Calculated properties

Task: estimate the RPBE ΔSCF on r²SCAN+rVV10 geometries result for a surface Co atom (bonded to 7 Si, and to C of the adsorbate; 0.4 Å below the adsorbate-free surface's top heavy atom) beside reacted acetic acid (split into C2H3O (on Co and Si) and OH (on Si)) on clean CoSi2(111) with the surface stacking sequence Si/Co/Si (θ = 0.91 nm⁻²) (remark: its lab check passed, but had no case like this; its calibration, in a metal, may not carry over; other products may be lower).
Answer: EB(Co 2p3/2) (EF = 0, calibrated to one experimental line) 778.97 eV

Task: estimate the PBEsol ΔSCF on r²SCAN+rVV10 geometries result for a surface Co atom (bonded to 9 Co, and to O of the adsorbate; 0.1 Å above the adsorbate-free surface's top heavy atom; one of 3 alike) beside reacted MoO2Cl2 (split into ClMoO2 (on Co) and Cl (on Co)) on clean (0001) surface of cobalt (θ = 1.19 nm⁻²) (remark: its lab check passed, but had no case like this; its calibration, in a metal, may not carry over; other products may be lower; about the mean of a spin-split line).
Answer: EB(Co 2p3/2) (EF = 0, calibrated to one experimental line) 778.11 eV